{"formula": "Al2O3 on Ga-terminated GaSb(001)", "case": "O atom (bonded to 3 Al at 1.71 to 1.88 Å; 5.2 Å into the amorphous Al2O3 from the interface) in a stack", "xc": "HSE06", "remark": "one small model of the interface", "intrinsic-atomic-orbital (IAO) charge of O (ground state) [e]": -0.92}
{"formula": "SiO2/4H-SiC(11-20) system with nitrogen incorporation", "case": "O atom (bonded to 2 Si at 1.64 Å with an angle of 122°; 6.2 Å from the defect's centre; 3.8 Å into the amorphous SiO2 from the interface) at interstitial H (charge +1; 0.1 Å into the amorphous SiO2 from the interface) in a stack", "xc": "HSE06", "remark": "one small model of the interface", "intrinsic-atomic-orbital (IAO) charge of O (ground state) [e]": -0.91}
{"formula": "o-Hf0.5Zr0.5O2(100)/a-SiO2 heterostructure", "case": "O atom (bonded to 1 Si at 1.59 Å and 1 Hf at 2.03 Å with an angle of 119°; 2.6 Å from the defect's centre; 1.1 Å into the amorphous SiO2 from the interface) at an O vacancy with added N (charge +1; 0.6 Å into the orthorhombic Hf0.5Zr0.5O2 from the interface) in a stack", "xc": "HSE06", "remark": "one small model of the interface; the alloy is an ordered stand-in; includes a wider rearrangement of the stack", "intrinsic-atomic-orbital (IAO) charge of O (ground state) [e]": -0.86}
{"formula": "a-Al2O3-coated a-InGaZn4O7", "case": "O atom (bonded to 1 H at 0.96 Å, 1 Zn at 2.00 Å and 1 In at 2.29 Å; bonded to the added H; 6.0 Å into the amorphous InGaZn4O7 from the interface) at Sn on Zn's site with added H (charge +3; 6.2 Å into the amorphous InGaZn4O7 from the interface) in a stack", "xc": "HSE06", "remark": "one small model of the interface; includes a wider rearrangement of the stack", "intrinsic-atomic-orbital (IAO) charge of O (ground state) [e]": -0.94}
{"formula": "a-SiO2-coated a-InGaZnO4", "case": "O atom (bonded to 1 H at 0.98 Å, 2 Zn at 2.04 to 2.06 Å and 1 In at 2.22 Å; bonded to the added H; 5.1 Å into the amorphous InGaZnO4 from the other interface) at an O vacancy with added 2 H (charge +4; 6.0 Å into the amorphous InGaZnO4 from the interface) in a stack", "xc": "HSE06", "remark": "one small model of the interface; includes a wider rearrangement of the stack; an unsure alignment; the passivant doesn't stay bonded at the defect", "intrinsic-atomic-orbital (IAO) charge of O (ground state) [e]": -0.98}
{"formula": "amorphous Al2O3 on β-Ga2O3(-201)", "case": "O atom (bonded to 3 Al at 1.73 to 2.15 Å; 4.5 Å from the defect's centre; 3.4 Å into the amorphous Al2O3 from the interface) at an O vacancy (charge 0; 2.6 Å into the amorphous Al2O3 from the interface) in a stack", "xc": "HSE06", "remark": "one small model of the interface; the glass has partly ordered", "intrinsic-atomic-orbital (IAO) charge of O (ground state) [e]": -0.89}
{"formula": "HfO2/SiO2 on strained Si0.5Ge0.5(001) lattice-matched in plane to Si", "case": "O atom (bonded to 1 Si at 1.61 Å and 1 Hf at 2.01 Å with an angle of 141°; 0.1 Å into the amorphous SiO2 from the SiO2/HfO2 interface nearest the channel's lower face) in a stack", "xc": "HSE06", "remark": "one small model of the interface; the alloy is an ordered stand-in", "intrinsic-atomic-orbital (IAO) charge of O (ground state) [e]": -0.88}
{"formula": "SiO2/Si(001) under 1.5% biaxial compressive strain", "case": "O atom (bonded to 2 Si at 1.62 to 1.66 Å with an angle of 130°; 3.3 Å from the defect's centre; 0.8 Å into the amorphous SiO2 from the interface) at a Si dangling bond (backed by three Si) (charge 0; spin moment 1 μB; 0.9 Å into the Si from the interface) in a stack", "xc": "HSE06", "remark": "one small model of the interface", "intrinsic-atomic-orbital (IAO) charge of O (ground state) [e]": -0.89}
{"formula": "HfO2/SiO2 gate stack on Si(001)", "case": "O atom (bonded to 3 Hf at 2.00 to 2.12 Å; 2.6 Å from the defect's centre; 4.5 Å into the amorphous HfO2 from the SiO2/HfO2 interface nearest the channel's upper face) at an O vacancy (charge +2; 3.5 Å into the amorphous HfO2 from the SiO2/HfO2 interface nearest the channel's upper face) in a stack", "xc": "HSE06", "remark": "one small model of the interface; atoms move off their sites; the defect has rebonded away from its first site", "intrinsic-atomic-orbital (IAO) charge of O (ground state) [e]": -0.77}
{"formula": "SiO2 on Si0.75Ge0.25(001) strained to Si", "case": "O atom (bonded to 2 Si at 1.62 to 1.65 Å with an angle of 132°; 3.1 Å from the defect's centre; 1.5 Å into the amorphous SiO2 from the interface) at a Si dangling bond (backed by two Si and one Ge, a centre of the Pb family) (charge 0; spin moment 1 μB; 0.9 Å into the Si0.75Ge0.25 from the interface) in a stack", "xc": "HSE06", "remark": "one small model of the interface; the alloy is an ordered stand-in", "intrinsic-atomic-orbital (IAO) charge of O (ground state) [e]": -0.91}
{"formula": "Al2O3 on (001)-oriented Si", "case": "O atom (bonded to 1 Si at 1.61 Å and 1 Al at 1.76 Å with an angle of 131°; 3.0 Å from the defect's centre; 0.2 Å into the amorphous Al2O3 from the interface) at a Si dangling bond (backed by two Si and one O) with P in place of the Si (charge -1; spin moment 1 μB; 0.8 Å into the Si from the interface) in a stack", "xc": "HSE06", "remark": "one small model of the interface; includes a wider rearrangement of the stack", "intrinsic-atomic-orbital (IAO) charge of O (ground state) [e]": -0.93}
{"formula": "amorphous ZrO2 on amorphous Al2O3", "case": "O atom (bonded to 3 Zr at 2.07 to 2.23 Å; 3.2 Å from the defect's centre; 5.9 Å into the amorphous ZrO2 from the other interface) at an O vacancy (charge 0; 5.7 Å into the amorphous ZrO2 from the interface) in a stack", "xc": "HSE06", "remark": "one small model of the interface; includes a wider rearrangement of the stack", "intrinsic-atomic-orbital (IAO) charge of O (ground state) [e]": -0.84}
{"formula": "SiO2/Si0.5Ge0.5(001) system with the in-plane lattice parameter fixed to that of Si", "case": "O atom (bonded to 2 Si at 1.60 to 1.70 Å with an angle of 132°; 3.4 Å from the defect's centre; 1.7 Å into the Si0.5Ge0.5 from the interface) at interstitial H (charge -1; 3.3 Å into the Si0.5Ge0.5 from the interface) in a stack", "xc": "HSE06", "remark": "one small model of the interface; the alloy is an ordered stand-in", "intrinsic-atomic-orbital (IAO) charge of O (ground state) [e]": -0.95}
{"formula": "monoclinic HfO2(001) on amorphous SiO2", "case": "O atom (bonded to 2 Hf at 1.89 to 2.01 Å with an angle of 116°; 2.7 Å from the defect's centre; 0.3 Å into the monoclinic HfO2 from the interface) at interstitial H (charge -1; 0.4 Å into the monoclinic HfO2 from the interface) in a stack", "xc": "HSE06", "remark": "one small model of the interface", "intrinsic-atomic-orbital (IAO) charge of O (ground state) [e]": -0.69}
{"formula": "a-Al2O3-coated a-InGaZnO4", "case": "O atom (bonded to 1 O at 1.30 Å; bonded to the added O; 5.4 Å into the amorphous InGaZnO4 from the interface) at interstitial O (charge +1; spin moment 1 μB; 5.5 Å into the amorphous InGaZnO4 from the interface) in a stack", "xc": "HSE06", "remark": "one small model of the interface; includes a wider rearrangement of the stack", "intrinsic-atomic-orbital (IAO) charge of O (ground state) [e]": -0.29}
{"formula": "amorphous HfO2 on amorphous In2O3", "case": "O atom (bonded to 2 In at 2.06 to 2.10 Å and 1 Hf at 2.17 Å; 4.1 Å from the defect's centre; 1.4 Å into the amorphous In2O3 from the interface) at Al on In's site with added H (charge +1; 1.0 Å into the amorphous HfO2 from the interface) in a stack", "xc": "HSE06", "remark": "one small model of the interface", "intrinsic-atomic-orbital (IAO) charge of O (ground state) [e]": -0.83}
{"formula": "a-Al2O3-coated a-In3GaZn2O8", "case": "O atom (bonded to 1 Ga at 1.84 Å, 1 Zn at 1.96 Å and 1 In at 2.05 Å; 1.5 Å from the defect's centre; 5.9 Å into the amorphous In3GaZn2O8 from the interface) at an O vacancy (charge 0; 6.8 Å into the amorphous In3GaZn2O8 from the interface) in a stack", "xc": "HSE06", "remark": "one small model of the interface; includes a wider rearrangement of the stack; atoms move off their sites", "intrinsic-atomic-orbital (IAO) charge of O (ground state) [e]": -0.97}
{"formula": "amorphous Al2O3 on amorphous SiO2", "case": "O atom (bonded to 2 Si at 1.62 Å with an angle of 125°; 2.6 Å from the defect's centre; 1.3 Å into the amorphous SiO2 from the interface) at interstitial H (charge -1; 3.8 Å into the amorphous SiO2 from the interface) in a stack", "xc": "HSE06", "remark": "one small model of the interface; atoms move off their sites", "intrinsic-atomic-orbital (IAO) charge of O (ground state) [e]": -0.92}
{"formula": "a-HfO2-coated a-In3GaZn2O8", "case": "O atom (bonded to 2 Hf at 1.97 to 2.03 Å and 1 Zn at 2.16 Å; 5.2 Å from the defect's centre; 1.3 Å into the amorphous HfO2 from the interface) at an O vacancy with added 2 H (charge +2; 0.4 Å into the amorphous In3GaZn2O8 from the interface) in a stack", "xc": "HSE06", "remark": "one small model of the interface", "intrinsic-atomic-orbital (IAO) charge of O (ground state) [e]": -0.84}
{"formula": "HfO2 on (001)-oriented Si", "case": "O atom (bonded to 1 Si at 1.64 Å and 1 Sb at 2.02 Å with an angle of 144°; bonded to the added Sb; 0.3 Å into the amorphous HfO2 from the interface) at a Si dangling bond (backed by two Si and one O) with Sb in place of the Si (charge 0; 0.1 Å into the Si from the interface) in a stack", "xc": "HSE06", "remark": "one small model of the interface", "intrinsic-atomic-orbital (IAO) charge of O (ground state) [e]": -0.91}